Within SCAN, karrooite (Ti2MgO5) (space group #63) (-1% biaxial strain in the (100) plane) (remark: doubtful) is found to have a mean electron mass of 1.87 electron masses.
tetragonal TiBa6SiO10 (space group #121) was studied in DFT (PBE) (remark: doubtful), where its hole mass (harmonic mean over directions) equals 1.145 m_e.